w-aluminium nitride, zirconium-scandium pair (Zr$_{\mathrm{Al}}$–Sc$_{\mathrm{Al}}$), charge 0, spin 1/2, about C1 symmetry, nucleus: Al with 4 N at 1.86 to 1.91 Å, 3.08 Å from the atom with the most spin
functional: DD-PBE0 on HSE06 geometries
remark: the isotropic part lacks core polarization
isotropic hyperfine parameter a for ²⁷Al: -2.70 MHz
b(²⁷Al) = (A$_∥$ − A$_{iso}$)/2: 4.02 MHz

alpha-Al2O3 (space group R-3c), Rh on Al's site, charge +1, spin 1/2, about C1 symmetry, nucleus: Al with 6 O at 1.82 to 2.05 Å, 2.7 Å from the atom with the most spin
functional: DD-PBE0 on HSE06 geometries
remark: the isotropic part lacks core polarization
isotropic hyperfine parameter a for ²⁷Al: 5.91 MHz
b(²⁷Al) = (A$_∥$ − A$_{iso}$)/2: 1.28 MHz